a-InGaZnO4 model prepared by cooling at 3 K/ps, O atom (bonded to 3 In at 2.10 to 2.14 Å), undefected host, quenched structure no. 4; DFT-r2SCAN (remark: such values missed their lab check; a learned potential made the glass); C_Q(¹⁷O): 4.22 MHz; asymmetry parameter of the nuclear quadrupole interaction: 0.50
a-InGaZnO (In:Ga:Zn = 2:1:2), O atom (bonded to 2 In and 1 Zn at 1.99 to 2.14 Å), undefected host, quenched structure no. 4; HSE06 on r²SCAN geometries (remark: such values missed their lab check; a learned potential made the glass; the sign means little, as η is near 1); C_Q(¹⁷O): -5.72 MHz
a-InGaZnO (In:Ga:Zn = 1:3:2), O atom (bonded to 1 In, 2 Ga and 1 Zn; 3.54 Å from the defect) at an O vacancy (charge 0; the missing O was bonded to 2 In, 1 Ga and 1 Zn; nearest metals In at 1.8 Å, In at 1.9 Å, Ga at 2.2 Å, Zn at 2.5 Å and Ga at 3.6 Å); LAK on r²SCAN geometries (remark: such values missed their lab check; a learned potential made the glass); C_Q(¹⁷O): 2.10 MHz
amorphous indium zinc oxide with an atomic In:Zn ratio of 1:5, O atom (bonded to 4 Zn; 3.13 Å from the defect) at an O vacancy (charge +2; the missing O was bonded to 4 Zn; nearest metals Zn at 1.9 Å, Zn at 2.0 Å, Zn at 2.1 Å, Zn at 2.5 Å and Zn at 2.9 Å); LAK on r²SCAN geometries (remark: such values missed their lab check; a learned potential made the glass); C_Q(¹⁷O): -2.01 MHz
amorphous indium gallium oxide with an atomic In:Ga ratio of 3:1, O atom (bonded to 2 In and 1 Ga; 1.97 Å from the defect) at an O vacancy holding one H (charge -1; as H on metal; the missing O was bonded to 1 In and 2 Ga; nearest metals Ga at 1.8 Å, In at 2.0 Å, Ga at 2.7 Å, Ga at 3.0 Å and Ga at 3.5 Å); HSE06 on r²SCAN geometries (remark: such values missed their lab check; a learned potential made the glass; it may ionize in a larger cell; metals trap two of the electrons, and in HSE06 such forms are almost never as stable as charge +1); C_Q(¹⁷O): 5.59 MHz
amorphous gallium zinc oxide with an atomic Ga:Zn ratio of 1:5, O atom (bonded to 4 Zn; 3.20 Å from the defect) at an O vacancy (charge +2; the missing O was bonded to 1 Ga and 3 Zn; nearest metals Zn at 2.3 Å, Zn at 2.4 Å, Ga at 2.7 Å, Zn at 2.7 Å and Zn at 3.2 Å); LAK on r²SCAN geometries (remark: such values missed their lab check; a learned potential made the glass); C_Q(¹⁷O): 2.68 MHz
amorphous In-Ga-Zn oxide (In:Ga:Zn = 3:1:2), O atom (bonded to 2 In, 1 Ga and 1 Zn; 2.92 Å from the defect) at interstitial H (charge -1; as a hydroxyl; nearest metals In at 2.7 Å, In at 2.8 Å, In at 2.8 Å, Ga at 2.9 Å and Zn at 3.3 Å); HSE06 on r²SCAN geometries (remark: such values missed their lab check; a learned potential made the glass; it may ionize in a larger cell; metals trap two of the electrons, and in HSE06 such forms are almost never as stable as charge +1); C_Q(¹⁷O): -2.61 MHz
am-In2O3, O atom (bonded to 3 In; 3.49 Å from the defect) at an O vacancy (charge 0; the missing O was bonded to 4 In; nearest metals In at 1.8 Å, In at 2.2 Å, In at 2.9 Å, In at 3.0 Å and In at 3.1 Å); HSE06 on r²SCAN geometries (remark: such values missed their lab check; a learned potential made the glass; it may ionize in a larger cell; includes a lasting rearrangement of the glass); C_Q(¹⁷O): 5.54 MHz